## BaThAt6 (R-3), temperature: 200
Boltzmann equation in r2SCAN results
isotropic average of the lattice thermal conductivity tensor at 200 K (Boltzmann transport, r2SCAN meta-GGA): 0.22 W/m-K
minimum over directions of the lattice thermal conductivity κ_l at 200 K from r2SCAN Boltzmann transport: 0.22 W/m-K
κ_L anisotropy (max/min) at 200 K from the r²SCAN phonon BTE: 1.02
mean ratio of phonon line width to phonon frequency at 200 K (DFT-BTE, r2SCAN): 7.0 %
relative coherence contribution to the lattice thermal conductivity at 200 K (BTE, r2SCAN): 32 %